Crystal; Symmetry; Case; Functional; Remark; Result
Sn2PtLa; P21/m, #11; Zr substitutional on La (15-fold site), 1 in 8; DFT-PBEsol; -; density of states within about 0.4 eV of the Fermi level 0.382 states/eV per atom
Mg4SrBa5; P4/mmm, #123; Li substitutional on Mg (site 1 of 2), 1 in 16; r2SCAN+SOC; -; density of states within about 0.4 eV of the Fermi level 1.030 states/eV per atom
VRbCl6; C2/m, #12; -; DFT-PBEsol; -; lowest optical phonon at the zone centre (negative if imaginary) 39.93 cm⁻¹
MnP-type iron arsenide(001) surface; Pnma, #62; 5.9 Å film; BEEF-vdW; not the ground state; "density of states within about 0.2 eV of the Fermi level 1.009 states/eV per atom; spin polarisation near the Fermi level -37.37 %; largest spin moment on one atom 2.084 μB"
IrCo2NiGa4; R-3m; (11-20) surface, 6.2 Å film; HISS; -; theoretical band gap 0.00 eV
SnNbTiHf(110) surface; P4mm, #99; 4.9 Å film; DFT-PBEsol; -; surface energy 1.68 J/m2
NiZrSi2(001) surface; Cmcm, #63; 7.6 Å film; DFT (LDA); -; density of states within about 0.2 eV of the Fermi level 0.517 states/eV per atom
Cu2NiRh; R-3m, #166; -; hybrid DFT (HSE06); -; theoretical band gap 0.00 eV
gallium-III(001) surface; -; 11.2 Å film; hybrid DFT (HSE06); doubtful; density of states within about 0.2 eV of the Fermi level 0.334 states/eV per atom
AlSc3Y2N6; C2, #5; Mg substitutional on Sc (site 2 of 3), 1 in 12; MS0; doubtful: it includes the strain energy of another functional's geometry; substitution energy 3.33 eV
CrTl2NaCl6(10-10) surface; P-3m1, #164; 6.0 Å film; DFT (r2SCAN); -; surface energy 0.10 J/m2
NiSc3C4(100) surface; Immm, #71; 8.5 Å film; WC; doubtful: it includes the strain energy of another functional's geometry; surface energy 2.51 J/m2